Calculated properties

Within r2SCAN, a pair made of a vacancy on the Al sublattice and La at the Al position (V_Al–La_Al) in α-Al2O3 (charge -3, atom: Al with 6 O at 1.84 to 1.98 Å, 2.4 Å from the defect) is found to have a ground-state Bader charge of Al of 2.51 e and a defect-induced change in the Bader charge on aluminum of 0.00 e. Within HSE06, a near-interface O vacancy in a-Al2O3/β-Ga2O3(-201) (1.4 Å into the a-Al2O3 from interface 1) (remark: one site in one model; a metastable level; this method missed its lab check) is found to have a (+1/0) charge transition level above the VBM of β-Ga2O3 of 3.50 eV. Within r2SCAN molecular dynamics, a recoiling Si atom in Si2N2O (sinoite structure, axes c < b < a, bonded to 3 N and 1 O, 200-atom cell at 0 K, kicked about 3° off the line of one of its bonds, away from that neighbour, 68° from pointing at a bonded neighbour, 81° from the c axis, on a line that passes 1.6 Å from the N atom 0.7 Å ahead, one trajectory after a recoil of 42.8 eV) is found to have a time at which the potential energy reaches its maximum of 89.3 fs, a PKA displacement at the potential energy maximum of 5.91 Å, a minimum N–N distance reached in the cell of 2.45 Å, a d_min(N–O) reached in the cell of 2.23 Å, a d_min(N–Si) reached in the cell of 1.50 Å and a minimum O–O distance reached in the cell of 2.64 Å. An O atom (bonded to 4 In; 2.45 Å from the defect) at interstitial H (charge -1; as H on metal; nearest metals Zn at 1.7 Å, In at 1.9 Å, In at 2.3 Å, In at 3.1 Å and In at 3.4 Å) in amorphous In-Zn oxide (In:Zn = 5:1) was studied in r2SCAN (remark: not checked against measurements; a learned potential made the glass; usually not the lowest form at this charge; without the cell's charged background, about 0.2 eV higher per unit of positive charge; with the core hole its sign may differ), where its initial-state chemical shift of the O 1s binding energy from its mean in the defect-free film equals -0.33 eV and its defect-induced initial-state shift in the O 1s binding energy of the same atom equals -0.15 eV. A pair made of the H interstitial and W at the Hf position (H_i–W_Hf) in baddeleyite-type HfO2 (net spin moment: 1 μB for charge +2, 2 μB for charge +1, metastable defect configuration for charge +1) was studied in HISS (remark: the pair isn't bound at some charges; the host also self-traps holes; such barriers missed their lab check, and real ones can be far lower), where its Eb (Marcus), hole capture, q = +1 equals 1.64 eV. Within LAK on r2SCAN geometries, a Zn atom (bonded to 4 O at 1.98 to 2.12 Å) in a-GaZnO (Ga:Zn = 1:5) (quenched structure 3, no defects) (remark: such values missed their lab check; a learned potential made the glass) is found to have a ⁶⁷Zn quadrupolar coupling constant C_Q of -22.8 MHz. Within RPBE, Hf diffusion along the Σ7 (21-30)[0001] symmetric tilt grain boundary in hcp Ru (remark: the same calculation in r2SCAN missed its lab check; may depend on the cell's width) is found to have a Q along [0001] (formation + migration) of 3.61 eV, an activation energy difference relative to bulk diffusion, along the easiest direction of -0.90 eV and an activation energy of the triple product sδD_gb minus that of bulk diffusion (easiest direction) of -2.76 eV. An I atom (bonded to Ti, and to 3 Ir of the surface) of intact adsorbed TiI4 on pristine iridium (111) substrate (coverage 0.98 × 10¹⁴ cm⁻²) was studied in PBEsol ΔSCF on r2SCAN+rVV10 geometries (remark: its lab check passed, but had no case like this; partly dissociated, with a bond stretched by over 18%; at best metastable, as a reacted form is lower), where its EB(I 3d5/2) (EF = 0, calibrated to one experimental line) equals 619.89 eV. One Ne atom in a-Y2Si2O7 (at one cell's bottleneck, in a ring of 3 Y, 1 Si and 4 O atoms, centred 1.74 Å from the nearest atom of the undisturbed glass, closest contact Ne to O 2.27 Å) was studied in r2SCAN+rVV10 (remark: a learned potential made the glass; bonds of the glass change), where its length of the diffusive jump over the energy barrier equals 4.5 Å, its maximum displacement of any glass atom between the initial and final states of the hop equals 0.3 Å, its diffusion barrier of that individual hop from its less stable site, with coarser settings equals 0.94 eV and its single-hop migration barrier from the deeper site (coarser settings) equals 1.35 eV. Within PBEsol, one adsorbed zirconium atom at a step with a triangular microfacet (B type) on the (0001) surface of hafnium (remark: the same calculation in r2SCAN+rVV10 missed its lab check on barriers) is found to have a hop barrier on the terrace at the top of the step of 0.032 eV, an energy barrier for an adatom at the upper step edge to hop down to the lower terrace of 1.440 eV, an EES (hopping), descent saddle relative to terrace saddle of 1.411 eV, an exchange barrier for interlayer transport down the step, measured from the upper-edge site of 0.122 eV and an Ehrlich–Schwoebel barrier for exchange (step-descent saddle energy minus terrace saddle energy) of 0.094 eV. atomic N adsorbed on β-Si3N4(0001) with 6.0 Si-H and 6.0 NH per nm² (coverage 0.67 per nm², reacted: NH (with H from the surface, on Si)) was studied in HSE06-D3//r2SCAN+rVV10 (remark: not checked against measurements; other products may be lower), where its reactive chemisorption energy, gas-phase reference (negative = exothermic) equals -3.93 eV. Within PBEsol, Al/Mo co-substituted Pca2₁ HfO2 (Al on 12.5% of cation sites, Mo on 6.25% of cation sites) (zero pressure, one Hf26Al4Mo2O64 SQS) (remark: not checked against measurements) is found to have an a lattice parameter of 5.249 Å, a unit-cell dimension along the b axis of 4.972 Å and a c of 5.011 Å. Within DD-PBE0 on HSE06 geometries, Cd on Sn's site in rutile SnO2 (P42/mnm) (charge 0, spin 1, about D2h symmetry, nucleus: Cd with 6 O at 2.12 to 2.15 Å, part of the defect, 2.15 Å from the atom with the most spin) (remark: the isotropic part lacks core polarization) is found to have an isotropic part of the hyperfine interaction with cadmium-111 of 464 MHz and an axial part (A∥ − a_iso)/2 of the cadmium-111 hyperfine interaction of 7.31 MHz. the gas-phase reaction [InMe2F]2 → 2 InMe2F was studied in a collision-limit estimate on PBE0-D3(BJ) (remark: not checked against measurements), where its log10 of an upper bound on the high-pressure rate constant in s⁻¹ at 200 °C equals -1.1 and its log10 of an upper bound on the high-pressure rate constant in s⁻¹ at 300 °C equals 2.4. Within r2SCAN, wurtzite-phase CdS (P6_3mc) with an In concentration of 5.5×10²⁰ cm⁻³ (2.78% of the Cd sites) (dopants: neutral and periodic, lattice: undoped r2SCAN+rVV10, site symmetry: 3m) (remark: not checked against measurements) is found to have a mean nearest-neighbour distance of indium of 2.505 Å, a d_min(In–NN) of 2.504 Å, a length of the longest bond between indium and its nearest neighbours of 2.509 Å, a deviation of the indium position from the ideal site of 0.00 Å and a mean NN distance dNN of the replaced atom (undoped host) of 2.534 Å. Within r2SCAN on PBEsol geometries, a-Ru54Al36N10 (from a melt-quench simulation) (remark: a learned potential made the glass) is found to have a D(EF) of 0.64 states/(eV atom). Within PBEsol on r2SCAN geometries, Nb at the Ni position (Nb_Ni) in Ni-Al compound NiAl (#221) (Δμi ≤ 0 and vacancy E_f ≥ 0 as the only bounds on the rich limits, no limits from other compounds) (remark: not checked against measurements) is found to have a defect formation energy of dissolved Nb, Ni-rich chemical potentials, bulk Nb reference of 2.66 eV and a defect formation energy of dissolved Nb, Al-rich chemical potentials, bulk Nb reference of 1.54 eV. Within HSE06 ΔSCF on r2SCAN+rVV10 geometries, a surface N atom (bonded to 2 H and Al, and to Si of the adsorbate; 0.1 Å above the adsorbate-free surface's top heavy atom) beside the adsorbed product of the step N-H* + SiCl4 → N-SiCl3* + HCl on (10-10)-oriented AlN whose outermost Al atoms each carry one NH2 and whose outermost N atoms each carry one H (coverage 1.08 × 10¹⁴ cm⁻²) (remark: its lab check passed, but had no case like this; the product may have lower forms) is found to have a N 1s BE (vs. E_vac of the adsorbate-free surface, one-point calibration to experiment) of 403.01 eV and a nitrogen 1s core-electron binding energy shift (ΔCEBE) from the same level in the substrate of 2.07 eV. Within HSE06, B on the N site (B_N) in cubic BN (charge +1, spin 1/2, about Cs symmetry, nucleus: N with 4 B at 1.54 to 1.59 Å, 2.39 Å from the atom with the most spin) (remark: the ground state is unsure) is found to have an isotropic ¹⁴N hfcc of 8.37 MHz, a ¹⁴N anisotropic hyperfine constant b (A∥ = a + 2b) of 3.10 MHz, a ¹⁴N nuclear quadrupole coupling constant of 0.73 MHz, a quadrupole asymmetry parameter of 0.76, a spin-up minus spin-down electron count in the atom's Voronoi cell of 0.046 electrons and an atomic s spin population ρs (PAW sphere) of 0.003 electrons. Within r2SCAN molecular dynamics, the recoil ejection of WO2 from the surface of clean W(110) surface after addition of 4.7 O/nm² (outward normal recoil on the WO2 moiety as a whole, bridging ligands shared with neighbours included, surface coordination 10 W-W/4 O-W, W 1.15 Å down from the highest atom, 0.85 nm² surface cell, 0 K, 14.04 eV, one trajectory) is found to have a ΔE_pot at 15.47 fs of 2.30 eV, a ΔE_pot at 34.3 fs of 3.95 eV, a ΔE_pot at 54.7 fs of 5.36 eV, a ΔE_pot at 75.7 fs of 7.08 eV, a ΔE_pot at 99.7 fs of 9.36 eV and a ΔE_pot at 137.82 fs of 11.30 eV. Within r2SCAN ΔSCF on r2SCAN+rVV10 geometries, a C atom (in C8H19O3Ti; bonded to O and 3 C; one of 2 alike) of the adsorbed product of the step O-Ti(OtBu)3* + H2O → O-Ti(OH)(OtBu)2* + tBuOH (earlier: Ti(OtBu)4 binds at O-H and loses OtBu as tBuOH) on OH-terminated anatase TiO2(001) (4.7 terminal OH nm⁻²) (coverage 0.78 × 10¹⁴ cm⁻²) (remark: not checked against measurements; the real surface's full reconstruction is left out; the product may have lower forms) is found to have a core-level C 1s binding-energy shift (relative to C bonded to O and 3 C in gaseous Ti(OtBu)4) of 0.18 eV, an initial-state part of the C 1s shift (relative to C bonded to O and 3 C in gaseous Ti(OtBu)4) of 1.02 eV and a final-state (screening) part of the C 1s shift (relative to C bonded to O and 3 C in gaseous Ti(OtBu)4) of -0.84 eV. the aqueous-phase F⁻ attack that cleaves the Si–N bond of the SiN_x model cluster Si(NH2)3-NH2 (1 explicit waters beyond the reactants, c(etchant) = 1 mol/L, associative) was studied in LC-ωPBE-D3(BJ)/SMD//B3LYP-D4 (remark: this method missed its lab check; with so few waters the separated reactants lie too high, so the etchant seems too reactive), where its complexation free energy at 25 °C (reactant complex minus separated reactants) equals 22.2 kJ/mol, its activation free energy from the separated reactants to the first transition state (Si–F bond formation) at 25 °C equals 57.5 kJ/mol, its ΔG(INT1, adduct) at 25 °C relative to separated reactants equals 36.3 kJ/mol, its free energy of the hydrogen-transfer transition state TS2 with respect to the isolated reactants at 25 °C equals 35.4 kJ/mol, its Gibbs free energy of the second intermediate (adduct) relative to the separated reactants at 25 °C equals 33.9 kJ/mol and its ΔG(separated reactants → Si-N cleavage TS3) at 25 °C equals 69.7 kJ/mol. the reaction Rh(C2H4)2(Cp)* → Rh(C2H4)(Cp)* + C2H4* on Rh(211) precovered with 7.9 NH per nm² (surface cell area 1.78 nm²) was studied in harmonic transition-state theory on r2SCAN+rVV10//rev-vdW-DF2 (remark: the same calculation in rev-vdW-DF2 missed its lab check on clean surfaces' barriers; the layer rearranges into a higher form than its reference, and a lower one may exist; any barrier to entering the layer is left out; the slab's lower magnetic state isn't used; may be too fast, as any rise to the separated fragments isn't counted), where its log10 γ (reaction probability per gas-phase collision with the surface, no blocking by the layer, 300 °C) equals -2.8. Within r2SCAN+rVV10, an MFM capacitor at V = 0 (film: Pca21 HfO2 (001), both electrodes: Mo (110)) (8 cation planes thick, bcc Mo strained to fit the film, abrupt single-domain model, polarization counted from cubic fluorite, with 1 O added for each outermost cation at its top interface) (remark: not checked against measurements; such voltages were far off in lab checks, mostly with the wrong sign) is found to have a built-in potential difference at zero D field (electron SBH, top minus bottom) of 0.03 V. Pbcn-phase HfO2 with Y substituting 6.25% of the cations, compensated by O vacancies at 1.56% of O sites (Hf30Y2O63 SQS supercell, one configuration, matched to the polar phase's (001) plane at -2% biaxial strain, own lowest-energy orientation) was studied in r2SCAN+rVV10 (remark: not checked against measurements), where its ΔE relative to the polar Pca2_1 film equals 55.7 meV per formula unit. Within LAK on r2SCAN geometries, an O atom (bonded to 3 Ga at 1.86 to 1.90 Å) (the highest in coupling of 4 such) in amorphous Ga2O3 (quenched structure 7, no defects) (remark: such values missed their lab check; a learned potential made the glass) is found to have a C_Q (e²qQ/h) of ¹⁷O of 6.31 MHz. the protolytic elimination of C2H6 from Al(C2H5)3 + CH3SH to form Al(C2H5)2(CH3S) in the gas phase was studied in ωB97X-D3(BJ), where its entropy of activation at 298 K and 1 bar (singlet pathway, from separated reactants) equals -176.2 J/(mol K) and its ZPE correction to the singlet barrier height measured from the isolated reactants equals 2.5 kJ/mol. an In adatom on Ta(100) was studied in PBEsol (remark: the same calculation in r2SCAN+rVV10 missed its lab check on metal adatoms), where its energy of adsorption from the free atom (negative for stable adsorption) equals -3.452 eV. Within r2SCAN+rVV10, a single Zn adatom at an A step (with a square microfacet) of Os(0001) (remark: this method missed its lab check on metal adatoms) is found to have an E_ads(step foot) relative to the gas-phase atom (negative = exothermic) of -3.022 eV. the acid-hydrolytic rupture of the Si–N linkage of SiF3-NHSiH3 (a molecular model of silicon nitride) by H3O⁺ in aqueous media (1 explicit waters beyond the reactants, c(etchant) = 1 mol/L, associative) was studied in ωB97M-V/C-PCM//B3LYP-D4 (remark: this method missed its lab check; with so few waters the barrier may be far off; ωB97M-V's Si-N barriers are far below those from measured etch rates), where its effective activation Gibbs energy at 25 °C (maximum rise above the lowest preceding minimum, reactants included) equals 51.0 kJ/mol and its log10 of the Eyring rate constant per bond (s⁻¹) at 25 °C and 1 M etchant equals 3.9. Within harmonic transition-state theory on r2SCAN+rVV10//rev-vdW-DF2, the reaction AlH(CH3)2* → AlH(CH3)* + CH3* on Al-terminated Al3Ti(110) precovered with 3.6 N(CH3)2 per nm² (surface cell area 1.4 nm²) (remark: the same calculation in rev-vdW-DF2 missed its lab check on clean surfaces' barriers; the saddle has no imaginary mode on a rigid slab; the layer rearranges into a higher form than its reference, and a lower one may exist; any barrier to entering the layer is left out) is found to have a log10 γ (reaction probability per gas-phase collision with the surface, no blocking by the layer, 300 °C) of 0.0. IrH(PF3)4 + SiH2 → Ir(SiH3)(PF3)4 (insertion, gas phase) was studied in r2SCAN-D4 on a saddle from the learned potential OrbMol-v2 (remark: not checked against measurements; DFT didn't confirm this saddle), where its singlet TS electronic energy with respect to the isolated reactants equals 6.3 kJ/mol.